1. body-centered cubic Nb: DFT (PBE) bulk modulus K 170 GPa; vs experimental value: bulk modulus = 163.78 GPa (298 K)
2. Ti2MoRu (P4/mmm): MACE-MPA-0 (machine-learned potential) bulk modulus K 170 GPa
3. Pb3SnS2Te2 (P4/mmm): PET-OMat-S (machine-learned potential) bulk modulus K 47 GPa
4. InGa2AlO6 (R3): MACE-MPA-0 (machine-learned potential) bulk modulus K 184 GPa